DFT results

amorphous gallium-zinc oxide (5:1 Ga:Zn), Ga atom (with a share of the trapped electrons; neighbours O at 1.84, 1.84 and 1.87 Å; nearest metal Ga at 2.40 Å; 1.68 Å from the defect) at an O vacancy (charge 0; the missing O was bonded to 2 Ga and 1 Zn; nearest metals Ga at 1.6 Å, Ga at 1.7 Å, Zn at 2.6 Å, Ga at 3.0 Å and Ga at 3.3 Å) by r²SCAN (remark: not checked against measurements; a learned potential made the glass; with the core hole its sign may differ) -> Ga 1s binding energy shift in the initial-state approximation, relative to the Ga mean in the pristine film -0.28 eV, defect-induced initial-state shift in the Ga 1s binding energy of the same atom 0.06 eV
[Ag(SO₄)₂]³⁻ anion in water, linear, singlet, ligand bound by 2 sulfuryl O; ligand, in any protonation state: sulfate by B3LYP-D4/C-PCM with no outer waters -> bond length from Ag to the sulfuryl O of the ligand 2.119 Å
ZrO₂ in space group Pca2₁ (No. 29), (101) film at -2% biaxial strain, uniform polarization reversal through the tetragonal structure by r²SCAN+rVV10 -> VTS per cation 33.58 Å³, calculated band-gap energy (at the transition state) 4.8 eV
aqueous conversion of [Ba(C5H7O2)(H2O)7]⁺ (distorted capped square antiprismatic, singlet, ligand bound by 2 carbonyl O) to [Ba(C5H7O2)(H2O)6]⁺ (dodecahedral, singlet, ligand bound by 2 carbonyl O), balanced by liquid water; ligand, in any protonation state: acetylacetonate by LC-ωPBE-D3(BJ)/SMD//B3LYP-D4 with no outer waters (remark: not checked against measurements) -> standard ΔG at 25 °C -10.8 kJ/mol
hydroxylated α-Al2O3(0001), with 15.3 bridging OH per nm², ordered monolayer of the aminosilane C15H36N2Si (O-H* + R-SiMe2(NMe2) → O-SiMe2R* + HNMe2, R = 11-aminoundecyl) by BEEF-vdW on rev-vdW-DF2 geometries (remark: not checked against measurements; a small difference, which magnifies errors) -> differential reaction energy per molecule from 2.04 to 2.56 molecules/nm² (negative = favorable) -0.6 eV, differential reaction energy per molecule from 2.56 to 3.41 molecules/nm² (negative = favorable) 3.5 eV
SiH2(NHtBu)2 adsorbed on bare Ta(110), coverage 0.81 per nm², intact by vdW-DF2 (remark: at best metastable, as a reacted form is lower in r2SCAN+rVV10) -> shortest bond from adsorbate Si to surface Ta 2.66 Å
reaction HI* → H* + I* on Ru(0001) precovered with 2.9 tmm per nm², 1.02 nm² cell, tmm: trimethylenemethane by rev-vdW-DF2 -> TS I···H distance (bond cleavage) 1.83 Å, ν‡ (magnitude of the imaginary frequency, fixed slab) 536 cm^-1, q_ads(TS), net Bader charge -0.05 e, ZPE(TS) − ZPE(reactant state) -0.05 eV
ZrN (Fm3̄m), one S atom captured by the Zr monovacancy by PBEsol on rescaled r²SCAN geometries (remark: not checked against measurements; the lowest interstitial has a host atom off its site, which may take a high barrier to reach; in the undisturbed crystal it would dissolve less, bind to vacancies much more strongly and perhaps move faster; the small cell strains the interstitial, raising its energy) -> log10 of the vacancy concentration per host atom required to trap 50% of the S at 100 °C -33.7, log10 of the vacancy concentration per host atom required to trap 50% of the S at 400 °C -18.7, log10 of the vacancy concentration per host atom required to trap 50% of the S at 800 °C -11.8